First-principles data

formula & theory & breaking Al-O bond distance at the TS [Å] & rigid-slab imaginary frequency at the first-order saddle point, given as a positive number [cm⁻¹] & net charge on the adsorbate at the saddle point (Bader partitioning) [e] & ZPE correction to Ea,fwd [eV] \\
\hline
the reaction AlO* → Al* + O* on Al/Ru-terminated RuAl(110) & rev-vdW-DF2 & 2.56 & 61 & -0.47 & -0.02 \\
decomposition of Al(CH3O)I2* to AlI2* + CH3O* on D0₂₃-structured (I4/mmm) ZrAl3(110) with Al termination & rev-vdW-DF2 & 2.65 & 185 & -1.46 & -0.03 \\